Computed values

At the DFT (PBEsol) level, HgZnS2 (space group P63mc) shows a volume per atom of 22.1 Å³/atom.
According to rigid-ion Morse (force field), orthorhombic MgO<sub>2</sub>Zn (space group Pmmn) has a volume per atom of 9.3 Å³/atom.